DFT results

RuCo3Si4 (space group R3), under +5.4% shear between [1-100] and [0001] by DFT-PBEsol => mean nearest-neighbour (NN) spacing 2.296 angstrom, shortest Co–neighbor distance in the first coordination shell 2.263 angstrom, distance from Co to its farthest first-shell neighbor 2.851 angstrom